DFT results

r2SCAN, for the best-conducting or the mean polarisation gives Sc2Ru6C (Fm-3m) a lowest plasmon excitation energy (polarization-averaged or polarized along the best-conducting direction) of 11.24 eV.
PBEsol, for the best-conducting or the mean polarisation predicts that Li6Au7Al16 (Fm-3m) (wavelength: 633, thickness: 10) (remark: above a zero of ε1 at 0.67 eV that is too damped to count) has a lowest plasmon excitation energy (polarization-averaged or polarized along the best-conducting direction) of 15.54 eV.
r2SCAN, for the best-conducting or the mean polarisation predicts that NaSr3Mg4Rh2 (Pm, monoclinic) (wavelength: 633, thickness: 10) has a lowest plasmon excitation energy (polarization-averaged or polarized along the best-conducting direction) of 6.30 eV.
r2SCAN, for the best-conducting or the mean polarisation predicts that Ca2ScO3 (C2/m) has a lowest plasmon excitation energy (polarization-averaged or polarized along the best-conducting direction) of 2.37 eV.
r2SCAN, for the best-conducting or the mean polarisation predicts that ordered Ga0.375Al0.625 (Cmmm, orthorhombic) has a lowest plasmon excitation energy (polarization-averaged or polarized along the best-conducting direction) of 15.19 eV.
PBEsol, for the best-conducting or the mean polarisation predicts that LiSnSb (F-43m, cubic) (wavelength: 250, thickness: 10) has a lowest plasmon excitation energy (polarization-averaged or polarized along the best-conducting direction) of 4.32 eV.
r2SCAN, for the best-conducting or the mean polarisation predicts that Heusler ScAu2In (remark: above a zero of ε1 at 3.78 eV that is too damped to count) has a lowest plasmon excitation energy (polarization-averaged or polarized along the best-conducting direction) of 11.87 eV.
r2SCAN, for the best-conducting or the mean polarisation predicts that TlNi2S2 (I4/mmm, tetragonal) has a lowest plasmon excitation energy (polarization-averaged or polarized along the best-conducting direction) of 1.30 eV.
r2SCAN+rVV10, for the best-conducting or the mean polarisation gives CaPtN (Pmmm) (remark: above a zero of ε1 at 3.63 eV that is too damped to count) a lowest plasmon excitation energy (polarization-averaged or polarized along the best-conducting direction) of 14.67 eV.
r2SCAN, for the best-conducting or the mean polarisation predicts that CaPt2Ge2 (I4/mmm, tetragonal) has a lowest plasmon excitation energy (polarization-averaged or polarized along the best-conducting direction) of 15.06 eV.
r2SCAN, for the best-conducting or the mean polarisation predicts that AgTcO3 (Pm-3m, cubic) has a lowest plasmon excitation energy (polarization-averaged or polarized along the best-conducting direction) of 3.64 eV.
r2SCAN, for the best-conducting or the mean polarisation predicts that BaI2F (P4/nmm, tetragonal) has a lowest plasmon excitation energy (polarization-averaged or polarized along the best-conducting direction) of 2.64 eV.
r2SCAN, for the best-conducting or the mean polarisation predicts that PdTe2 (P-3m1, trigonal) has a lowest plasmon excitation energy (polarization-averaged or polarized along the best-conducting direction) of 18.61 eV.
r2SCAN, for the best-conducting or the mean polarisation predicts that Ca2Pb (P6_3/mmc, hexagonal) (wavelength: 300, thickness: 10) (remark: above a zero of ε1 at 0.35 eV that is too damped to count) has a lowest plasmon excitation energy (polarization-averaged or polarized along the best-conducting direction) of 11.52 eV.
r2SCAN, for the best-conducting or the mean polarisation predicts that Sr2GaSn (Amm2, orthorhombic) (wavelength: 633, thickness: 10) has a lowest plasmon excitation energy (polarization-averaged or polarized along the best-conducting direction) of 11.13 eV and a photon energy at which the imaginary part of the interband dielectric function reaches 1 (highest-conductivity polarization or polarization average) of 0.38 eV.
r2SCAN, for the best-conducting or the mean polarisation predicts that Lu4Se5 (I4/m, tetragonal) has a lowest plasmon excitation energy (polarization-averaged or polarized along the best-conducting direction) of 1.81 eV.
r2SCAN, for the best-conducting or the mean polarisation predicts that Ti2Al6SiC (R-3m, rhombohedral) has a lowest plasmon excitation energy (polarization-averaged or polarized along the best-conducting direction) of 16.61 eV.
r2SCAN, for the best-conducting or the mean polarisation predicts that SrYS2 (R-3m, rhombohedral) has a lowest plasmon excitation energy (polarization-averaged or polarized along the best-conducting direction) of 2.22 eV.
r2SCAN, for the best-conducting or the mean polarisation predicts that CaScNi2As2 (P6_3/mmc, hexagonal) has a lowest plasmon excitation energy (polarization-averaged or polarized along the best-conducting direction) of 15.57 eV.
r2SCAN+rVV10, for the best-conducting or the mean polarisation predicts that BaBi2Sb (P4/mmm, tetragonal) has a lowest plasmon excitation energy (polarization-averaged or polarized along the best-conducting direction) of 11.15 eV.
r2SCAN, for the best-conducting or the mean polarisation gives Li2NiSn (F-43m) a lowest plasmon excitation energy (polarization-averaged or polarized along the best-conducting direction) of 13.51 eV.
r2SCAN+rVV10, for the best-conducting or the mean polarisation predicts that Y2TlC (P6_3/mmc, hexagonal) has a lowest plasmon excitation energy (polarization-averaged or polarized along the best-conducting direction) of 12.66 eV.
r2SCAN, for the best-conducting or the mean polarisation gives Sr3Bi4I2 (I4/mmm, tetragonal) a lowest plasmon excitation energy (polarization-averaged or polarized along the best-conducting direction) of 3.05 eV.
PBEsol, for the best-conducting or the mean polarisation gives Ti2AlC MAX phase (P6_3/mmc, hexagonal) (wavelength: 800, thickness: 10) (remark: above a zero of ε1 at 1.59 eV that is too damped to count) a lowest plasmon excitation energy (polarization-averaged or polarized along the best-conducting direction) of 16.38 eV.